At the r2SCAN meta-GGA level, Ir7Zn5B3 [Pmma, no. 51] shows a net spin moment of 0.00 μB per atom.
At the r2SCAN meta-GGA level, Ta4Al5 [I4/mmm] shows a net spin moment of 0.00 μB per atom.
At the HSE06 hybrid DFT level, BaGa2B2O7 [Cmcm, no. 63] shows a net spin moment of 0.00 μB per atom.
According to HSE06 hybrid DFT, strontianite (SrCO3) [Pnma, no. 62] has a net spin moment of 0.00 μB per atom.
According to r2SCAN meta-GGA, TaSb3O8 [Pc, no. 7] has a net spin moment of 0.00 μB per atom.
At the r2SCAN+rVV10 level, CdP4 [P4_12_12, no. 92] shows a net spin moment of 0.00 μB per atom.
At the HSE06 hybrid DFT level, CaZr(AsO4)2 [I-4m2, no. 119] shows a net spin moment of 0.00 μB per atom.
According to r2SCAN meta-GGA, Lu2CBi [P6_3/mmc, no. 194] has a net spin moment of 0.00 μB per atom.
At the r2SCAN meta-GGA level, InGa2AlO6 [Cm, no. 8] shows a net spin moment of 0.00 μB per atom.
At the r2SCAN meta-GGA level, KAsTeO6 [P312] shows a net spin moment of 0.00 μB per atom.
At the r2SCAN+rVV10 level, ScGeTe4 [Cmc2_1, no. 36] shows a net spin moment of 0.00 μB per atom.
According to r2SCAN+rVV10, Y2In2Se5 [P3m1, no. 156] has a net spin moment of 0.00 μB per atom.
According to r2SCAN meta-GGA, BaSn2S5 [Pccn, no. 56] has a net spin moment of 0.00 μB per atom.
At the r2SCAN+rVV10 level, Na3AlAs2 [Ibam, no. 72] shows a net spin moment of 0.00 μB per atom.
At the r2SCAN meta-GGA level, SrLaGa3O7 [Cmm2] shows a net spin moment of 0.00 μB per atom.
According to r2SCAN+rVV10, RbNb6Se8 [P-3, no. 147] has a net spin moment of 0.00 μB per atom.
According to r2SCAN+rVV10, K2Cu2Te5 [Cmcm, no. 63] has a net spin moment of 0.00 μB per atom.
According to r2SCAN meta-GGA, wurtzite LaN has a net spin moment of 0.00 μB per atom.
According to HSE06 hybrid DFT, AlGeO3 [P-31m, no. 162] has a net spin moment of 0.00 μB per atom.
According to r2SCAN meta-GGA, SrNiO3 [P6_3mc, no. 186] has a net spin moment of 0.00 μB per atom.
According to r2SCAN meta-GGA, Zr4N [P2/m, no. 10] has a net spin moment of 0.00 μB per atom.
According to r2SCAN meta-GGA, YSc2Zn [Pnma, no. 62] (remark: the magnetic order is undecided) has a net spin moment of 0.19 μB per atom.
According to r2SCAN+rVV10, Y5Se4S [I4/mmm, no. 139] has a net spin moment of 0.00 μB per atom.
According to HSEsol, ZnSb2O4 [P4_2/mbc, no. 135] has a net spin moment of 0.00 μB per atom.
At the r2SCAN meta-GGA level, TaOs2 [I4_1/amd, no. 141] shows a net spin moment of 0.00 μB per atom.
At the r2SCAN meta-GGA level, AuInSe2 [I-42d, no. 122] shows a net spin moment of 0.00 μB per atom.
At the r2SCAN+U level, Mg30NbVO32 [P4/mmm, no. 123] shows a net spin moment of 0.00 μB per atom.
At the DFT (PBEsol) level, ZrSnO4 [P2/c, no. 13] shows a net spin moment of 0.00 μB per atom.
According to r2SCAN meta-GGA, CaZnSn [P63mc] has a net spin moment of 0.00 μB per atom.
According to r2SCAN meta-GGA, BaCo2Ge2 [I4/mmm, no. 139] has a net spin moment of 0.00 μB per atom.
According to r2SCAN+rVV10, Bi3Cu2Sb3O14 [R-3m, no. 166] (remark: the magnetic order is undecided) has a net spin moment of 0.09 μB per atom.
According to HSE06 hybrid DFT, Mn3TeO6 [R-3, no. 148] has a net spin moment of 0.00 μB per atom.